Calculated properties

A neutral Ni vacancy in Fe6PtNi (P4/mmm) (32-atom cell, from the pure elements) was studied in SevenNet-l3i5 (machine-learned potential) (remark: doubtful: it relaxed to a cell whose proportions differ from the given one's by over 8%), where its formation enthalpy equals 1.74 eV.
Within MACE-MPA-0 (machine-learned potential), neutral zirconium on the hafnium site (ZrHf) in Hf<sub>6</sub>ZrInN<sub>8</sub> (I4/mmm) (32-atom simulation cell, with respect to the elemental phases) is found to have a formation enthalpy of 0.08 eV.
Within PET-OMat-S (machine-learned potential), a neutral sulfur-site vacancy (VS) (next to 3 Hg and 1 Mg) in MgHgS<sub>2</sub> (R3m) (28-atom simulation cell, with respect to the elemental phases) is found to have a formation enthalpy of 1.56 eV.
A neutral Al-on-Sc antisite (site 3 of 3) in Sc3InAlN5 (R3m) (30-atom cell, from the pure elements) was studied in DFT-r2SCAN (remark: doubtful: it includes the strain energy of another functional's geometry), where its formation enthalpy equals 2.29 eV.
Within DFT (LDA), neutral lithium in an interstitial position (Li<sub>i</sub>) in stishovite (silica) (P4<sub>2</sub>/mnm) (supercell size: 24 atoms, chemical potential limit: Si-rich) (remark: doubtful: it includes the strain energy of another functional's geometry) is found to have a formation enthalpy of 4.60 eV.
Within DFT-PBEsol, neutral niobium on the tantalum site (NbTa) in Li<sub>2</sub>TaNbO<sub>6</sub> (R3) (40-atom simulation cell, with respect to the elemental phases) is found to have a formation enthalpy of 0.54 eV.
Within DFT-PBEsol, a neutral Cd vacancy (site 2 of 6) in Cd6SSe5 (P3m1) (36-atom cell, from the pure elements) is found to have a formation enthalpy of 3.29 eV.
Within DFT-PBE, a neutral copper-site vacancy (VCu) in CaCuF<sub>4</sub> (I4/mcm) (24-atom simulation cell, with respect to the elemental phases) (remark: doubtful) is found to have a formation enthalpy of 4.93 eV.
Neutral silicon on the germanium site (SiGe) in Mg<sub>2</sub>GeSiO<sub>6</sub> (R3) (40-atom simulation cell, with respect to the elemental phases) was studied in DFT-PBEsol (remark: doubtful: it includes the strain energy of another functional's geometry), where its formation enthalpy equals -2.83 eV.
Within PET-OMat-S (machine-learned potential), a neutral Al vacancy (next to 4 Sb) in Ga2Al3PSb4 (Cm) (30-atom cell, from the pure elements) is found to have a formation enthalpy of 2.04 eV.
Neutral sulfur on the molybdenum site (SMo) (next to 3 S and 3 Se) in Mo<sub>2</sub>S<sub>2</sub>SeTe (P3m1) (24-atom simulation cell, with respect to the elemental phases) was studied in MACE-MPA-0+D3(BJ) (machine-learned potential), where its formation enthalpy equals 4.69 eV.
Within MACE-MPA-0 (machine-learned potential), a neutral hafnium-site vacancy (VHf) in HfTa<sub>2</sub>NbC<sub>4</sub> (I4/mmm) (32-atom simulation cell, with respect to the elemental phases) is found to have a formation enthalpy of 5.94 eV.
A neutral copper-site vacancy (VCu) (site 2 of 2) in Cu<sub>2</sub>InAlO<sub>4</sub> (P2/m) (32-atom simulation cell, with respect to the elemental phases) was studied in PW91 (remark: doubtful: it includes the strain energy of another functional's geometry), where its formation enthalpy equals 1.31 eV.
Neutral germanium on the silicon site (GeSi) in GeSi<sub>2</sub>O<sub>6</sub> (C2) (36-atom simulation cell, with respect to the elemental phases) was studied in DFT-PBE, where its formation enthalpy equals 3.61 eV.
Within DFT-PBEsol, a neutral Se-on-S antisite in Cd4SSe3 (Cm) (32-atom cell, from the pure elements) is found to have a formation enthalpy of 0.13 eV.
Neutral lithium in an interstitial position (Li<sub>i</sub>) in SnSiGe<sub>2</sub> (Pm) (24-atom simulation cell, with respect to the elemental phases) was studied in AM05 (remark: doubtful: it includes the strain energy of another functional's geometry), where its formation enthalpy equals -0.05 eV.